DFT results

DFT-PBEsol run on Tl2HgSiTe4 (#121) finished: modulus of rigidity (Hill average) = 11.31 GPa, VRH Young's modulus = 29.76 GPa, elastic stiffness coefficient c11 = 36.59 GPa, elastic stiffness coefficient c12 = 21.68 GPa, elastic stiffness coefficient c13 = 18.02 GPa
PET-MAD-S 1.6+D3(BJ) (machine-learned potential) run on Mg2ZnS2Se (#36) finished: modulus of rigidity (Hill average) = 22.10 GPa, VRH Young's modulus = 59.23 GPa, Poisson's ratio (Hill) = 0.340, longitudinal acoustic velocity (polycrystalline average) = 5.355 km s⁻¹, speed of sound (shear waves, polycrystal) = 2.638 km s⁻¹, Debye temperature from elastic constants = 312.8 K
PET-OMat-S (machine-learned potential) run on Mg3CdGe2 (Pn-3m) finished: modulus of rigidity (Hill average) = 25.23 GPa, VRH Young's modulus = 63.56 GPa, largest normal-mode wavenumber at the simulation cell's Brillouin-zone center = 270.2 cm-1, E_mix (ref. Mg2Ge and Cd2Ge, both Fm-3m) = -2.353 meV/atom, Poisson's ratio (Hill) = 0.260, longitudinal acoustic velocity (polycrystalline average) = 4.377 km s⁻¹
MACE-MPA-0 (machine-learned potential) run on TiAlBrCl5 (P1) finished: modulus of rigidity (Hill average) = 23.73 GPa, VRH Young's modulus = 55.25 GPa, largest normal-mode wavenumber at the simulation cell's Brillouin-zone center = 293.1 cm-1, Poisson's ratio (Hill) = 0.164, longitudinal acoustic velocity (polycrystalline average) = 4.484 km s⁻¹, speed of sound (shear waves, polycrystal) = 2.842 km s⁻¹